A Naᵢ center in monoclinic sodium disilicate (P2₁/c, monoclinic) was studied in r²SCAN, where its binding energy of one added Na atom equals -1.49 eV, its voltage for one added Na atom equals -1.49 V, its volume that one added Na atom takes up equals 19.3 Å³, its change of the cell's net moment with one Na atom added equals 0.00 μB and its voltage at which the first Na enters equals -1.49 V.